Calculated properties

| compound | space group | system | theory | Fermi-level DOS per atom [states/(eV atom)] |
|---|---|---|---|---|
| Ta | Im-3m, cubic | tin atoms randomly occupying tantalum lattice sites, defect-to-lattice-site ratio 6.0:100 | LDA on PBEsol geometries | 1.1 |